DFT results

Q: What does r2SCAN-L give for V4Rh in C2/m (remark: doubtful: it includes the strain energy of another functional's geometry)?
A: The heat of formation is -0.2 eV atom⁻¹.